DFT results

- trimethylsilylated α-cristobalite SiO2(101) (2.4 OSiMe3/nm², 2.4 OH/nm²), surface C atom (bonded to 3 H, and to S of the adsorbate; 0.8 Å below the adsorbate-free surface's top heavy atom) beside reacted SO2 (turned into CH3O2S (with CH3 from the slab, on Si)), adsorption density 0.61 nm⁻²: r2SCAN on r2SCAN+rVV10 geometries (remark: one of several forms of this termination; other products may be lower) Bader charge of C (ground state) -0.23 e, Bader charge of C (with the core hole, counting its charge) -1.17 e